Calculated properties

Within r2SCAN, La2TaN3O (space group #71) is found to have an enthalpy of formation of -2.02 eV per atom.
Within r2SCAN, Co2Cu2Ni (space group #12) is found to have a ρ of 9.151 g cm⁻³, an avg. NN distance rNN of 2.427 angstrom, an a-axis length of 7.786 angstrom, a lattice constant b of 3.528 angstrom, a c-axis length of 5.484 angstrom and a lattice parameter β (conventional cell) of 133.0 degrees.
A neutral nitrogen vacancy (V_N) (site 4 of 8) in Sc2InAl5N8 (space group #6) (32 atoms per supercell, pure elements as reference) was studied in SevenNet-l3i5+D3(BJ) (machine-learned potential), where its formation energy equals 5.76 eV.
Ba6O5F (space group #12) was studied in r2SCAN+D3(BJ), where its enthalpy of formation equals -2.86 eV per atom.
Within HISS+SOC, a neutral yttrium self-interstitial (Y_i) in YPtSi (space group #62) (cell size N_atoms = 24) is found to have a near-Fermi-level density of states (DOS, window half-width ≈ 0.4 eV) of 0.291 states/eV per atom.
Within LDA, a neutral rhodium vacancy (V_Rh) in Mg2Rh (space group #139) (cell size N_atoms = 27) is found to have a near-Fermi-level density of states (DOS, window half-width ≈ 0.4 eV) of 0.364 states/eV per atom.
Palladium incorporated on the platinum sublattice (Pd_Pt) in Pt2Sn (space group #139) (1-in-16 replacement) was studied in r2SCAN, where its a-axis length equals 3.960 angstrom, its c-axis length equals 7.371 angstrom, its ⟨d⟩ from the doped site to its 8 NNs equals 2.755 angstrom and its atomic volume change ΔΩ/Ω0 equals -0.023 %.
The (101) surface of Y2Au2Bi (space group P4/mbm) (10.3 Å film) was studied in PBEsol, where its electron work function equals 3.38 eV.